Calculated properties

Formula  Space group  System  Theory  Remark  Result
cubic SrPdP  P213, #198  Co_Pd, 1 in every 8 substituted  HSE06  -  N(E) within ~0.4 eV of EF 0.309 states/eV per atom
CsCl-type PdIn  -  Ca_Pd, 1 in every 16 substituted  r²SCAN+SOC  -  N(E) within ~0.4 eV of EF 0.353 states/eV per atom
tetragonal Y3Al2  P4/mbm, #127  neutral Al_Y (6-fold site), 30-site supercell  BEEF-vdW  -  N(E) within ~0.4 eV of EF 1.168 states/eV per atom
monoclinic BaSr2TeS2  Cc, #9  -  r2SCAN  -  heat of formation -2.28 eV atom⁻¹
tetragonal Ti6C2N(100) surface  P42/mnm, #136  5.0-Å-thick slab  PBEsol  -  surface energy per unit area 2.88 J/m2
orthorhombic CsAuTe(001) surface  Pmma, #51  21.8-Å-thick slab  HSE03+SOC  -  calculated energy gap 1.60 eV
orthorhombic Fe3B4  Immm, #71  Ga_B (9-fold site), 1 in every 20 substituted  r²SCAN+rVV10  doubtful: it includes the strain energy of another functional's geometry  energy of substitution 2.58 eV
orthorhombic In2Al2As3Sb  Amm2, #38  -  PBEsol  -  incompressibility 58 GPa
Rh8Pt  -  (110)-cut slab, approx. thickness: 11 Å, orientation: {100} (parent cubic basis), substitution: Au for outermost Rh  PBEsol  -  calculated energy gap 0.00 eV
hexagonal silver aluminium oxide(10-10) surface  P63/mmc, #194  10.0-Å-thick slab  HSE06  -  ionization energy 5.87 eV
CaTl2I4  C2/m  (100) surface, 13.0 Å film  PBEsol  doubtful: the cells may differ in a second way, such as a distortion that only some of them made, so their differences needn't come from the stated change  ionization energy 5.88 eV
tetragonal Rh5Zn4Si(101) surface  P4/mmm, #123  5.8-Å-thick slab  HISS  doubtful: it includes the strain energy of another functional's geometry  surface energy per unit area 2.22 J/m2
tetragonal CaPd4P2(001) surface  P42/mnm, #136  7.4-Å-thick slab  r2SCAN  -  mean NN distance 2.454 Å; extent of the slab's atomic coordinates along the surface normal 5.725 Å; minimum atomic pair distance r_min 2.349 Å
CdZnO2  Pna21  (010) surface, 10.3 Å film  HLE16  -  conduction band minimum below the vacuum level 4.81 eV
filled skutterudite BaRu4Sb12  -  Os_Ru, 1 in every 8 substituted  MS1  -  N(E) within ~0.4 eV of EF 0.621 states/eV per atom
alpha-cristobalite silicon(IV) oxide  -  Pd_Si, 1 in every 8 substituted  r2SCAN  -  cell parameter a 4.948 Å; unit-cell parameter c 7.422 Å; average nearest-neighbor distance at the 4-coordinate dopant site 1.908 Å; relative change in volume per atom 3.951 %
monoclinic Rb6Ag6SbSe17  C2, #5  -  HSE12  -  calculated largest eigenvalue gap in the neighborhood of the Fermi level 1.387 eV; calculated energy separation between the highest filled and lowest empty states 1.387 eV; largest single-site spin moment (m_max) 0.480 Bohr magnetons
tetragonal K2PtH4  P42/mnm, #136  -  r2SCAN  -  mean atomic volume 18.0 Å3/atom
Ti3Mo3Al2  R32  neutral Ti-on-Al antisite, 32-atom cell  PBEsol  -  N(E) within ~0.4 eV of EF 1.085 states/eV per atom
MgAuSb  -  (110)-cut slab, approximately 11 Å thick, indexed in the ordered unit cell, with Cd on the outermost Mg sites  vdW-DF2  -  electron work function 4.48 eV
Ti6NiAs2  -  (10-10)-cut slab, approximately 12 Å thick, indexed in the ordered unit cell, with Hf on the outermost Ti sites  r2SCAN  -  magnetic moment per atom 0.19 Bohr magnetons per atom
rhombohedral SrCaNiZn  R3m, #160  -  r2SCAN  -  N(E) within ~0.2 eV of EF 0.612 states/eV per atom
hexagonal caesium magnesium bromide  P63/mmc, #194  -  MACE-MPA-0 (machine-learned potential)  -  heat of formation -1.81 eV atom⁻¹
Ta2WMoS8  P3m1  -  optB86b-vdW  -  N(E) within ~0.4 eV of EF 0.331 states/eV per atom
hexagonal Co2Al5  P63/mmc, #194  Mo_Al (next to 6 Al and 6 Co), 1 in every 20 substituted  TM  doubtful: it includes the strain energy of another functional's geometry  energy of substitution 1.62 eV
tetragonal Mg2AgInTe4  I-42m, #121  -  HSE06  -  calculated largest eigenvalue gap in the neighborhood of the Fermi level 2.045 eV; calculated energy separation between the highest filled and lowest empty states 2.045 eV
monoclinic Cd3ZnTe4  Pm, #6  neutral V_Cd (site 1 of 3), 32-site supercell  r2SCAN  doubtful: the moment doesn't fit the electron count, so bands are partly filled on this k-mesh  cell spin magnetic moment 0.912 Bohr magnetons; largest single-site spin moment (m_max) 0.145 Bohr magnetons
monoclinic Mg7Zn2Al2(100) surface  C2/m, #12  10.6-Å-thick slab  r²SCAN+rVV10  doubtful: it includes the strain energy of another functional's geometry  surface energy per unit area 0.99 J/m2
monoclinic CaMgLa4Se3S3  P2/m, #10  -  PET-OMat-S (machine-learned potential)  -  transverse acoustic velocity vT in polycrystalline form 2.452 km/s; Debye temperature (elastic) 276.5 K
monoclinic MgLa2Y  C2/m, #12  Sn_Mg, 1 in every 8 substituted  r2SCAN  -  N(E) within ~0.4 eV of EF 1.155 states/eV per atom
Ni3AuC  Pm-3m  Cu substituting for Au, 1 in 8  r2SCAN  doubtful: it includes the strain energy of another functional's geometry  energy of substitution -0.01 eV
orthorhombic copper selenophosphate  Pmn21, #31  Sn_Se (site 2 of 3), 1 in every 16 substituted  r2SCAN  -  energy of substitution 1.68 eV